Simulation summary

a Si dangling bond (backed by three O) with added F near the interface of nitrided SiO2 on Si(001), 5.9 Å into the amorphous SiO2 from interface 1 by DFT-HSE06 (remark: one site in one model; the site was built around H, so may be tight; a lower structure may be missing; not checked against measurements) => binding energy (positive if bound) relative to interstitial F 5.5 Å into the amorphous SiO2 (Fermi level at the VBM of Si) 4.18 eV, binding energy (positive if bound) relative to interstitial F 5.5 Å into the amorphous SiO2 (Fermi level at mid-gap of Si) 3.79 eV, binding energy (positive if bound) relative to interstitial F 5.5 Å into the amorphous SiO2 (Fermi level at the CBM of Si) 3.23 eV